2H-NbS2 (P63/mmc), Pd substituting for Nb, 1 in 8 by SCAN+rVV10 (remark: doubtful: it includes the strain energy of another functional's geometry) => substitution energy E_sub 3.05 eV